First-principles data

Crystal & Space group & Case & Functional & Remark & Result \\
\hline
MgO & Fm-3m & Pb on Mg's site & r2SCAN & - & Bader charge on Pb for defect charge state q = +2 2.12 e; Bader charge on Pb for defect charge state q = +1 1.60 e; Bader charge on Pb for defect charge state q = 0 1.20 e \\
amorphous oxide with a metal composition of In:Ga:Zn = 3:1:1 & - & O atom (bonded to 2 Ga and 1 Zn; 3.53 Å from the defect) at an O vacancy (charge +2; the missing O was bonded to 2 In and 2 Zn; nearest metals Zn at 2.2 Å, Zn at 2.7 Å, In at 2.9 Å, Ga at 3.1 Å and Ga at 3.1 Å) & HSE06 on r2SCAN geometries & such values missed their lab check; a learned potential made the glass & ¹⁷O quadrupolar coupling constant C_Q 5.10 MHz \\
amorphous SiO2 of ordinary density, built by bond switching & - & one H2O molecule, at one cell's bottleneck, in a ring of 8 Si and 8 O atoms, centred 2.4 Å from the nearest atom of the undisturbed glass, closest contact H to O 1.85 Å & r2SCAN+rVV10 & the glass is a bond-switching model & jump length across the barrier 4.0 angstrom; maximum net displacement of a glass atom in the jump over the barrier 0.3 angstrom; diffusion barrier of that individual hop from its less stable site, with coarser settings 0.23 eV; barrier height of that single hop above the lower of its two minima, at coarser numerical settings 0.33 eV \\
polar orthorhombic HfO$_{2}$ (No. 29) with Sr on 6.25% of cation sites, filling adjacent cation planes perpendicular to the b axis one after another, and compensating vacancies on 3.12% of O sites & - & stress-free, Hf30Sr2O62 cell & r2SCAN & not checked against measurements & cell parameter a 5.276 angstrom; b-axis length 5.039 angstrom; c-axis lattice constant 5.109 angstrom \\
a-Si$_{3}$N$_{4}$ with 4.3 NH$_{2}$/nm² and 4.3 NH/nm² & - & reaction N-H* + Mo(NtBu)2(NMe2)2 → N-Mo(NtBu)2(NMe2)* + HNMe2 (Mo(NtBu)2(NMe2)2 = bis(tert-butylimido)bis(dimethylamido)molybdenum) at a full inhibitor layer of butanal (bound by butanal → C4H8O*; 0.9 per nm²), 1.16 nm² cell, gas at 10 Pa & transition-state theory on optB88-vdW//r2SCAN+rVV10 & not checked against measurements; crowded by its periodic images; its edge-sharing tetrahedra may be unusually reactive; one patch of a glass that a learned potential made; the slab has a lower form; with estimated vibrations & log10(net TOF / s⁻¹) at 150 °C, without competing reactions 1.5; log10(net TOF / s⁻¹) at 250 °C, without competing reactions 2.2; log10(net TOF / s⁻¹) at 350 °C, without competing reactions 1.2 \\
dissociation of adsorbed AlH$_{2}$(N(CH$_{3}$)$_{3}$) into adsorbed AlH$_{2}$ and adsorbed N(CH$_{3}$)$_{3}$ on Mo(110) & - & - & rev-vdW-DF2 & this method puts whole depositions too far uphill & surface reaction energy ΔE, each adsorbate in its own cell 0.47 eV \\
amorphous Al2O3 with 7.2 OH per nm² & - & reaction [C5H7O2]* + HfCl4 → Cl* + [C5H7O2]HfCl3* at a full inhibitor layer of acetylacetone (enol) (bound by Hacac + OH* → C5H7O2* + H2O; 3.6 per nm²), 1.11 nm² cell & HSE06-D3(BJ)//r2SCAN+rVV10 & not checked against measurements; an unconfirmed saddle; one patch of a glass that a learned potential made; the slab has a lower form & E$_{TS}$ − E(separated reactants) -0.31 eV; activation energy from the adsorbed state 1.38 eV \\
polar orthorhombic (Pca21) Hf$_{0.5}$Zr$_{0.5}$O$_{2}$ with Ge on 3.12% of the cation sites & - & stress-free, one quasi-random Zr16Hf15GeO64 cell, single domain, axis 1 the long one and 3 along the polarization as counted from fluorite & HSE06 & not checked against measurements & stiffness tensor element c$_{44}$ 89 GPa; stiffness tensor element c$_{55}$ 75 GPa; stiffness tensor element c$_{66}$ 117 GPa \\